Calculated properties

With LDA, we obtain for an O substitutional on N (site 1 of 2) in Zr3CN2 (space group P-6m2) (1 in 12) (remark: doubtful: the average over energy may be far from the value at the Fermi level itself, and can even change the other way) a N(E) within ~0.4 eV of EF of 0.268 states/eV per atom.
Calculations on Ta2W2MoRu5 (space group P2/m) with PBEsol yield a N(E) within ~0.4 eV of EF of 0.644 states/eV per atom.
With rev-vdW-DF2, we obtain for SnW3S7Se (space group P3m1) a N(E) within ~0.4 eV of EF of 0.077 states/eV per atom.
Calculations on Al5NiCo (space group Cm) with SOGGA11 yield a N(E) within ~0.4 eV of EF of 0.500 states/eV per atom, a spin polarization near the Fermi level of -7.73 % and a maximum site-projected spin moment of 0.465 μ_B.
Calculations on a Zn substitutional on Pd in Sn2Cu2Pd (space group P-6m2) (1 in 6) with HSE06 yield a N(E) within ~0.4 eV of EF of 0.275 states/eV per atom.
Calculations on Cd substituting for Hg (9-fold site) in CsHg (space group P-1) (1 in 16) with rev-vdW-DF2 yield a N(E) within ~0.4 eV of EF of 0.726 states/eV per atom.
Calculations on a Nb substitutional on Zr (site 3 of 3) in ordered Zr0.625Ti0.375N (space group P4/mmm) (10% Nb) with PBEsol yield a N(E) within ~0.4 eV of EF of 0.394 states/eV per atom.
With PBEsol, we obtain for a neutral Se vacancy (site 1 of 2) in Sc6SiAs2Se3 (space group C2/m) (36-atom cell) a N(E) within ~0.4 eV of EF of 0.362 states/eV per atom.
Calculations on a N substitutional on S (next to 1 Ti) in Sn3Ti2S6Se4 (space group P-1) (1 in 12) with HSE06+D3(BJ) yield a N(E) within ~0.4 eV of EF of 0.170 states/eV per atom.
With PBEsol, we obtain for a Mn substitutional on Co (site 2 of 9) in Co9IrRu4 (space group P3m1) (11.1% Mn) a N(E) within ~0.4 eV of EF of 1.165 states/eV per atom, a spin polarization near the Fermi level of -7.92 % and a maximum site-projected spin moment of 1.675 μ_B.
Calculations on a neutral Al vacancy (next to 9 Al and 3 Cu) in Al10CuMo (space group P-1) (36-atom cell) with LDA yield a N(E) within ~0.4 eV of EF of 0.480 states/eV per atom.
Calculations on a Sn substitutional on In in Ga3InZn4Ca2 (space group P-4m2) (1 in 4) with r2SCAN yield a N(E) within ~0.4 eV of EF of 0.308 states/eV per atom.
Calculations on Zr7C3N4 (space group C2/m) with SOGGA yield a N(E) within ~0.4 eV of EF of 0.264 states/eV per atom.
Calculations on Ca4Pt4SiGe3 (space group R3) with rev-vdW-DF2 yield a N(E) within ~0.4 eV of EF of 0.312 states/eV per atom.
Calculations on a Mn substitutional on Mg (next to 12 Cu and 4 Mg) in Cu8Mg3Sr (space group P3m1) (1 in 9) with PBEsol yield a N(E) within ~0.4 eV of EF of 0.387 states/eV per atom, a spin polarization near the Fermi level of -11.80 %, a M_tot per cell of 4.095 μ_B and a maximum site-projected spin moment of 3.905 μ_B.
With r2SCAN-L, we obtain for Zn substituting for Al in Hf2AlGe4 (space group P-4m2) (25% Zn) a N(E) within ~0.4 eV of EF of 0.310 states/eV per atom.